Computed values

Compound, System, Method, Remark, log10 of the zero-point-energy-corrected forward reaction frequency in Hz (s⁻¹) at 125 °C, log10 of the zero-point-energy-corrected forward reaction frequency in Hz (s⁻¹) at 400 °C, "log10 of the backward rate constant in s⁻¹, including ZPE correction, at 125 °C", "log10 of the backward rate constant in s⁻¹, including ZPE correction, at 400 °C"
Si dangling bond (O_3≡Si•) near the nitrided SiO2/Si(001) interface, "5.8 Å into the amorphous SiO2 from interface 1, total charge 0, reaction: Si-H → bare Si + H on a nearby anion", RPBE + transition-state theory with a kT/h prefactor, one path at one site in one model; the same calculation in HSE06 missed its lab check, -29.0, -11.7, 1.5, 6.4